Formula  Theory  Energy relative to the diamond structure [meV/atom]
β-tin Si  PET-OMat-S (machine-learned potential)  307.9
bcc Sn  PET-OMat-S (machine-learned potential)  62.75